Calculated properties

Calculations on antifluorite Li2Te (Fm-3m) with GW (G0W0@PBE) yield a calculated smallest direct gap of 4.646 eV.